Computed values

Q: What does GGA-PBEsol give for Lu2NiRu (#225) (wavelength: 633, thickness: 10)?
A: The chroma is 7, the solar absorptance of a flat surface is 41 %, the T_vis (daylight, 10 nm thick film) is 35 %, the width of the hyperbolic energy window is 0.00 eV, the 633 nm reflectivity contrast between light polarizations is 0 points and the average 400–700 nm optical absorption per particle volume for a small spherical nanoparticle in water is 18.0 μm² per μm³.